Calculated properties

At the HSE06 on r2SCAN geometries level, substitutional Mg on the Si site at the 90° Shockley partial dislocation in Si (space group Fd-3m) (Burgers vector 1/6⟨112⟩, line along ⟨110⟩, glide plane (111), core structure: glide set, with the single-period reconstruction, one defect per 15.4 Å of line) (remark: the same calculation in r2SCAN missed its lab check) shows a defect–dislocation binding energy at midgap EF, q = 0 at the core and q = -1 in the bulk, positive for attraction of 1.56 eV, a segregation energy to the dislocation for charge state 0, sign chosen so that positive means attraction of 1.69 eV, a segregation energy to the dislocation for charge state -1, sign chosen so that positive means attraction of 1.26 eV and a segregation energy to the dislocation for charge state -2, sign chosen so that positive means attraction of 1.23 eV.
According to dielectric-dependent r2SCAN hybrid on r2SCAN geometries, F_i at the C-terminated core of the 30° Shockley partial in SiC (space group F-43m) (Burgers vector 1/6⟨112⟩, line along ⟨110⟩, glide plane (111), core structure: glide set, with its core atoms paired along the line, one defect per 12.3 Å of line) (remark: the same calculation in r2SCAN missed its lab check in Si) has a defect–dislocation binding energy at midgap EF, q = -1 at the core and q = +1 in the bulk, positive for attraction of 4.16 eV.